Simulation summary

Calculations on the gas-phase reaction TeHEt → TeH + Et with a collision-limit estimate on ωB97M(2)//PBE0-D3(BJ) (remark: not checked against measurements; spin-orbit coupling is treated only roughly) yield a log10 of the upper-bound first-order rate constant (s⁻¹) in the high-pressure limit at 200 °C of -6.3, a log10 of the upper-bound first-order rate constant (s⁻¹) in the high-pressure limit at 300 °C of -2.1 and a log10 of the upper-bound first-order rate constant (s⁻¹) in the high-pressure limit at 400 °C of 0.8.
With a collision-limit estimate on r²SCAN-D4//PBE0-D3(BJ), we obtain for the gas-phase reaction Ti(MeCp)I3 → Ti(MeCp)I2 + I (remark: not checked against measurements) a log10 of the upper-bound first-order rate constant (s⁻¹) in the high-pressure limit at 200 °C of -8.0, a log10 of the upper-bound first-order rate constant (s⁻¹) in the high-pressure limit at 300 °C of -3.5 and a log10 of the upper-bound first-order rate constant (s⁻¹) in the high-pressure limit at 400 °C of -0.4.
With a collision-limit estimate on PBE0-D3(BJ), we obtain for the gas-phase reaction NBr3 → NBr2 + Br (remark: not checked against measurements) a log10 of the upper-bound first-order rate constant (s⁻¹) in the high-pressure limit at 200 °C of 5.3, a log10 of the upper-bound first-order rate constant (s⁻¹) in the high-pressure limit at 300 °C of 7.3 and a log10 of the upper-bound first-order rate constant (s⁻¹) in the high-pressure limit at 400 °C of 8.7.
With a collision-limit estimate on CCSD(T)//PBE0-D3(BJ), we obtain for the gas-phase reaction ScPhCl2 → ScCl2 + Ph (remark: not checked against measurements) a log10 of the upper-bound first-order rate constant (s⁻¹) in the high-pressure limit at 200 °C of -20.2, a log10 of the upper-bound first-order rate constant (s⁻¹) in the high-pressure limit at 300 °C of -13.5 and a log10 of the upper-bound first-order rate constant (s⁻¹) in the high-pressure limit at 400 °C of -8.8.
With a collision-limit estimate on r²SCAN-D4//PBE0-D3(BJ), we obtain for the gas-phase reaction SbH2(NH2) → SbH2 + NH2 (remark: not checked against measurements) a log10 of the upper-bound first-order rate constant (s⁻¹) in the high-pressure limit at 200 °C of -8.6, a log10 of the upper-bound first-order rate constant (s⁻¹) in the high-pressure limit at 300 °C of -4.1 and a log10 of the upper-bound first-order rate constant (s⁻¹) in the high-pressure limit at 400 °C of -0.9.
With a collision-limit estimate on CCSD(T)//PBE0-D3(BJ), we obtain for the gas-phase reaction Li(NEtMe) → Li + NEtMe (remark: not checked against measurements) a log10 of the upper-bound first-order rate constant (s⁻¹) in the high-pressure limit at 200 °C of -10.9, a log10 of the upper-bound first-order rate constant (s⁻¹) in the high-pressure limit at 300 °C of -6.1 and a log10 of the upper-bound first-order rate constant (s⁻¹) in the high-pressure limit at 400 °C of -2.8.
With a collision-limit estimate on ωB97M-V//PBE0-D3(BJ), we obtain for the gas-phase reaction AuMe(PH3) → AuMe + PH3 (remark: not checked against measurements) a log10 of the upper-bound first-order rate constant (s⁻¹) in the high-pressure limit at 200 °C of 1.3, a log10 of the upper-bound first-order rate constant (s⁻¹) in the high-pressure limit at 300 °C of 4.0 and a log10 of the upper-bound first-order rate constant (s⁻¹) in the high-pressure limit at 400 °C of 5.9.
With a collision-limit estimate on ωB97M(2)//PBE0-D3(BJ), we obtain for the gas-phase reaction AlMe2(OSiH3) → AlMe(OSiH3) + Me (remark: not checked against measurements) a log10 of the upper-bound first-order rate constant (s⁻¹) in the high-pressure limit at 200 °C of -21.8, a log10 of the upper-bound first-order rate constant (s⁻¹) in the high-pressure limit at 300 °C of -15.1 and a log10 of the upper-bound first-order rate constant (s⁻¹) in the high-pressure limit at 400 °C of -10.3.